the reaction Ir(cyclo[CCH2CH2CHCHCH2CH2CH])(EtCp)* → Ir(EtCp)* + cyclo[CCH2CH2CHCHCH2CH2CH]* on Ir(100) by harmonic transition-state theory on r2SCAN+rVV10//rev-vdW-DF2 (remark: the same calculation in rev-vdW-DF2 missed its lab check on barriers; the saddle has no imaginary mode on a rigid slab; the barrier may be too low, as DFT didn't follow the whole path) → log10 of the backward rate constant in s⁻¹ (300 °C, per site at unit coverages) 0.8
reaction Ru(cymene)(chd)* → Ru(cyclo[CH2CHCHCHCHCH])(cymene)* + H* on Ru(10-11), chd: 1,3-cyclohexadiene, cymene: p-cymene by harmonic transition-state theory on RPBE//rev-vdW-DF2 (remark: an adsorbate's ring lies on the surface, and has nearly left its metal; a lower path, on which other bonds change too, may exist) → log10 of the backward rate constant in s⁻¹ (300 °C, per site at unit coverages) -8.4
the reaction cyclo[CH(SiI2)CHCHCHCH]* → cyclo[CH(SiI)CHCHCHCH]* + I* on Ni/Si-terminated NiSi(010) (axes b < a < c) by harmonic transition-state theory on rev-vdW-DF2 (remark: this method missed its lab check on barriers) → log10 of the backward rate constant in s⁻¹ (300 °C, per site at unit coverages) 9.0
reaction Ru(chd)(CO)3* → Ru(cyclo[CH2CHCHCHCHCH])(CO)3* + H* on Al/Ru-terminated RuAl(110), chd: 1,3-cyclohexadiene by harmonic transition-state theory on RPBE//rev-vdW-DF2 (remark: a ligand is bound by another atom than usual; the barrier may be far too high, as the path may not begin at the reactant's lowest pose) → log10 of the backward rate constant in s⁻¹ (300 °C, per site at unit coverages) 1.2